Simulation summary

(001)-oriented monoclinic HfO2 with an aminated surface of 3.8 NH2 bridges and 3.8 OH bridges per nm², reaction N-H* + HfCl4 → N-HfCl3* + HCl at a full inhibitor layer of aniline (bound by aniline + NH2* → C6H6N* + NH3; 3.8 per nm²), less one molecule per cell,, 1.06 nm² supercell, gas pressure 10 Pa | transition-state theory on HSE06-D3(BJ)//r2SCAN+rVV10 (remark: not checked against measurements; the slab has a lower form; with estimated vibrations) | log10 of the net rate per site in s⁻¹ at 150 °C, ignoring competing reactions -3.5 | log10 of the net rate per site in s⁻¹ at 250 °C, ignoring competing reactions -0.3 | log10 of the net rate per site in s⁻¹ at 350 °C, ignoring competing reactions 1.8
a-SiO2 (4.1 OH/nm²), MoCl5 adsorbed on a full inhibitor layer of (dimethylamino)dimethyl(octyl)silane (bound by SiMe2(nOct)(NMe2) + H* → SiC10H23* + C2H7N; 2.8 per nm²), supercell area of 1.45 nm² | r2SCAN+rVV10 (remark: not checked against measurements; one patch of a glass that a learned potential made; the slab has a lower form) | molecular ΔE_ads (negative for binding) -0.83 eV
clean (100)-oriented TiN surface, reaction [C6H6N]* + TiI4 → I* + [C6H6N]TiI3* at a full inhibitor layer of aniline (bound by aniline → C6H6N* + ½ H2; 4.5 per nm²), 1.78 nm² supercell, gas pressure 10 Pa | transition-state theory on rev-vdW-DF2//r2SCAN+rVV10 (remark: not checked against measurements; a higher saddle may lie on the way; from a constrained structure, not a true saddle; with estimated vibrations) | Arrhenius activation energy referenced to the adsorbed state at 400 °C 2.39 eV | log k (base 10, k in s⁻¹) for the surface reaction from the adsorbed state at 400 °C -5.6 | log10 of forward reaction events per site per second at 400 °C, disregarding the reverse reaction -16.8
clean Cu(111), reaction Ru(EtCp)2 → C14H17Ru* + H* (by C-H scission; Ru(EtCp)2 = bis(ethylcyclopentadienyl)ruthenium) at a full inhibitor layer of butylsilane (bound by SiH3(nBu) → SiC4H11* + ½ H2; 6.1 per nm²), less one molecule per cell,, 1.48 nm² supercell, gas pressure 10 Pa | transition-state theory on rev-vdW-DF2//r2SCAN+rVV10 (remark: not checked against measurements; an unconfirmed saddle; with estimated vibrations) | Arrhenius activation energy referenced to the adsorbed state at 250 °C 2.82 eV | log k (base 10, k in s⁻¹) for the surface reaction from the adsorbed state at 250 °C -13.3 | log10 of the reaction probability per impingement at T = 250 °C -25.4